A neutral Ge atom on Ga's site in adsorbate-free c(4×4)β GaAs(001) (periodic surface cell, 1.28 nm²) was studied in RPBE//r²SCAN+rVV10 (remark: r2SCAN+rVV10 missed its lab check), where its segregation energy from the ninth atomic layer to the third atomic layer (negative if favourable) equals -0.50 eV, its segregation energy from the ninth atomic layer to the fifth atomic layer (negative if favourable) equals -0.12 eV and its segregation energy from the ninth atomic layer to the seventh atomic layer (negative if favourable) equals 0.03 eV.
A neutral Te atom on P's site in H-covered InP(001)-2×2 (one H on each dimer, 1.39 nm² cell) was studied in r²SCAN+rVV10 (remark: this method missed its lab check), where its segregation energy from the ninth atomic layer to the third atomic layer (negative if favourable) equals -0.30 eV, its segregation energy from the ninth atomic layer to the fifth atomic layer (negative if favourable) equals -0.19 eV and its segregation energy from the ninth atomic layer to the seventh atomic layer (negative if favourable) equals -0.12 eV.
A neutral S atom on P's site in H-covered InP(001)-2×2 (1.39 nm² periodic cell with one H atom on every dimer) was studied in r²SCAN+rVV10 (remark: this method missed its lab check), where its segregation energy from the ninth atomic layer to the third atomic layer (negative if favourable) equals -0.36 eV, its segregation energy from the ninth atomic layer to the fifth atomic layer (negative if favourable) equals -0.14 eV and its segregation energy from the ninth atomic layer to the seventh atomic layer (negative if favourable) equals -0.07 eV.
Within ωB97M-V//r²SCAN+rVV10, a neutral Al atom on Ga's site in clean GaAs(001)-c(4×4)β (1.28 nm² cell) (remark: r2SCAN+rVV10 missed its lab check) is found to have a segregation energy from the ninth atomic layer to the third atomic layer (negative if favourable) of 0.01 eV, a segregation energy from the ninth atomic layer to the fifth atomic layer (negative if favourable) of -0.01 eV and a segregation energy from the ninth atomic layer to the seventh atomic layer (negative if favourable) of 0.00 eV.
Within HSE06-D3(BJ)//r²SCAN+rVV10, a neutral Zn atom on Ga's site in adsorbate-free c(4×4)β GaAs(001) (periodic surface cell, 1.28 nm²) (remark: r2SCAN+rVV10 missed its lab check; may include the trapping of the dopant's carrier) is found to have a segregation energy from the ninth atomic layer to the third atomic layer (negative if favourable) of -0.48 eV.
A neutral Sn atom on Ga's site in adsorbate-free c(4×4)β GaAs(001) (periodic surface cell, 1.28 nm²) was studied in r²SCAN+rVV10 (remark: this method missed its lab check), where its segregation energy from the ninth atomic layer to the third atomic layer (negative if favourable) equals -0.70 eV, its segregation energy from the ninth atomic layer to the fifth atomic layer (negative if favourable) equals -0.32 eV and its segregation energy from the ninth atomic layer to the seventh atomic layer (negative if favourable) equals -0.14 eV.
Within rev-vdW-DF2//r²SCAN+rVV10, a neutral Be atom on Ga's site in adsorbate-free c(4×4)β GaAs(001) (periodic surface cell, 1.28 nm²) (remark: r2SCAN+rVV10 missed its lab check) is found to have a segregation energy from the ninth atomic layer to the third atomic layer (negative if favourable) of -0.05 eV, a segregation energy from the ninth atomic layer to the fifth atomic layer (negative if favourable) of 0.11 eV and a segregation energy from the ninth atomic layer to the seventh atomic layer (negative if favourable) of 0.05 eV.